Within DFT-PBEsol, Cd substituting for Mg in Mg2WB6 (P6/mmm) (1 in 8) is found to have a lattice constant a of 3.017 angstrom, a unit cell dimension c of 10.60 angstrom, an average bond length at the dopant site (12 nearest neighbors) of 2.565 angstrom and a ΔV_atom/V_atom of 1.478 %.